Computed values

gaseous SiCpF, name: (cyclopentadienyl)fluorosilicon; G0W0@ωB97X-D3(BJ)//ωB97X-D3(BJ) (remark: not checked against measurements); vertical ionization energy from occupied level 10 (counted from the HOMO, degenerate levels as one): 22.9 eV; vertical ionization energy from occupied level 11 (counted from the HOMO, degenerate levels as one): 27.4 eV; vertical ionization energy from occupied level 12 (counted from the HOMO, degenerate levels as one): 36.2 eV